Calculated properties

| compound | space group | functional | remark | energy of mixing from In2YAlN4 and In2YScN4 in the P3m1 structure [meV/atom] |
|---|---|---|---|---|
| trigonal ordered In$_{2}$Sc$_{0.5}$Al$_{0.5}$YN$_{4}$ | No. 156 | RPBE | doubtful: it includes the strain energy of another functional's geometry | 4.061 |